{"formula": "AlMe3 adsorbed on bare monoclinic WO3(001)", "case": "coverage 0.92 per nm², intact", "xc": "r2SCAN+rVV10", "remark": "the gap nearly closes, so it's sensitive to the cell and method; at best metastable, as a reacted form is lower in r2SCAN+rVV10", "net charge of the adsorbed species by Bader partitioning [e]": 0.18, "adsorbate-induced shift of the vacuum level [eV]": 0.22}
{"formula": "WCp2H2 adsorbed on α-cristobalite SiO2(101) with 4.9 single silanols per nm²", "case": "coverage 0.61 per nm², intact", "xc": "r2SCAN+rVV10", "net charge of the adsorbed species by Bader partitioning [e]": 0.13, "adsorbate-induced shift of the vacuum level [eV]": -0.88}
{"formula": "adsorbed Ru(CO)3 on Ru(0001)", "xc": "rev-vdW-DF2", "net charge of the adsorbed species by Bader analysis [e]": -0.86, "ΔΦ upon adsorption (1 adsorbate per 1.02 nm²) [eV]": 0.37, "highest harmonic vibrational frequency of the adsorbate [cm-1]": 1784}
{"formula": "Co(CH2CHCH2)(CO) on the Co/Si-terminated (100) surface of CoSi", "xc": "rev-vdW-DF2", "net charge of the adsorbed species by Bader analysis [e]": -1.07, "ΔΦ upon adsorption (1 adsorbate per 1.17 nm²) [eV]": -0.05, "highest harmonic vibrational frequency of the adsorbate [cm-1]": 3095}
{"formula": "Sc(cyclo[CCHCHCHCH])Cp adsorbed on Al/Sc-terminated Al3Sc(111)", "xc": "rev-vdW-DF2", "net charge of the adsorbed species by Bader analysis [e]": -0.51, "ΔΦ upon adsorption (1 adsorbate per 2.03 nm²) [eV]": -0.57, "highest harmonic vibrational frequency of the adsorbate [cm-1]": 3151}
{"formula": "AlEt3 adsorbed on β-Si3N4(0001) with 6.0 F and 6.0 NH per nm²", "case": "coverage 0.67 per nm², intact", "xc": "r2SCAN+rVV10", "remark": "at best metastable, as a reacted form is lower in r2SCAN+rVV10", "net charge of the adsorbed species by Bader partitioning [e]": 0.06, "adsorbate-induced shift of the vacuum level [eV]": 0.28}
{"formula": "Hf(MeCp)2Me(OMe) adsorbed on amorphous Al2O3 with 7.2 OH per nm²", "case": "coverage 0.45 per nm², intact", "xc": "r2SCAN+rVV10", "remark": "one small patch, and a learned potential made the glass; the surface is metastable, as it has a lower form; a bond of the surface opens", "net charge of the adsorbed species by Bader partitioning [e]": -0.08, "adsorbate-induced shift of the vacuum level [eV]": -0.14}
{"formula": "N2O adsorbed on bare Cu2O(111)", "case": "coverage 0.81 per nm², intact", "xc": "r2SCAN+rVV10", "remark": "distant slab atoms move, so it may depend on the cell's size; the surface is metastable, as it has a lower form", "net charge of the adsorbed species by Bader partitioning [e]": -0.07, "adsorbate-induced shift of the vacuum level [eV]": -0.47}
{"formula": "InMe3 adsorbed on hydroxylated monoclinic HfO2(001), with 7.6 bridging OH per nm²", "case": "coverage 0.95 per nm², intact", "xc": "r2SCAN+rVV10", "net charge of the adsorbed species by Bader partitioning [e]": -0.03, "adsorbate-induced shift of the vacuum level [eV]": 0.19}
{"formula": "tricarbonyl(1,3-cyclohexadiene)ruthenium adsorbed on Si(100)-(2×1), with one H on each dimer atom", "case": "coverage 0.85 per nm², intact", "xc": "r2SCAN+rVV10", "net charge of the adsorbed species by Bader partitioning [e]": -0.03, "adsorbate-induced shift of the vacuum level [eV]": -0.27}
{"formula": "atomic F on GaN(0001) with three NH2 and one NH3 per four top Ga atoms", "case": "coverage 0.95 per nm²", "xc": "r2SCAN+rVV10", "remark": "the slab has an unscreened polarization field; at best metastable, as a reacted form is lower in r2SCAN+rVV10", "net charge of the adsorbed species by Bader partitioning [e]": -0.80, "adsorbate-induced shift of the vacuum level [eV]": 0.78, "absolute Hirshfeld spin moment of the adsorbate [μ_B]": 0.01}
{"formula": "CH2NH2 adsorbed on N-terminated ε-TaN(10-11)", "xc": "rev-vdW-DF2", "net charge of the adsorbed species by Bader analysis [e]": -0.37, "ΔΦ upon adsorption (1 adsorbate per 1.12 nm²) [eV]": -0.76, "highest harmonic vibrational frequency of the adsorbate [cm-1]": 3453}
{"formula": "Al(CH3)3(ads) on Cl-precovered Rh(111) with an Cl areal density of 6.0 × 10^14 cm⁻²", "case": "1.01 nm² cell", "xc": "rev-vdW-DF2", "remark": "the layer rearranges into a higher form than its reference, and a lower one may exist", "net charge of the adsorbed species by Bader analysis [e]": 0.85, "ΔΦ (after minus before adsorption) [eV]": -0.18, "highest harmonic vibrational frequency of the adsorbate [cm-1]": 3053}
{"formula": "octafluorocyclobutane adsorbed on Si0.5Ge0.5(100)-(2×1), with one Cl on each dimer atom", "case": "coverage 0.82 per nm², intact", "xc": "r2SCAN+rVV10", "remark": "one random arrangement of the alloy", "net charge of the adsorbed species by Bader partitioning [e]": -0.02, "adsorbate-induced shift of the vacuum level [eV]": 0.02}
{"formula": "Al2Cl6 on clean Cu(111)", "case": "coverage 1.14 per nm², intact", "xc": "r2SCAN+rVV10", "remark": "partly dissociated, with a bond stretched by over 18%; at best metastable, as a reacted form is lower in r2SCAN+rVV10", "net charge of the adsorbed species by Bader partitioning [e]": -0.27, "change in surface work function due to the adsorbate [eV]": 0.55}
{"formula": "EtSH adsorbed on bare wurtzite ZnO(10-10)", "case": "coverage 0.75 per nm², intact", "xc": "r2SCAN+rVV10", "remark": "at best metastable, as a reacted form is lower in r2SCAN+rVV10", "net charge of the adsorbed species by Bader partitioning [e]": 0.15, "adsorbate-induced shift of the vacuum level [eV]": -0.78}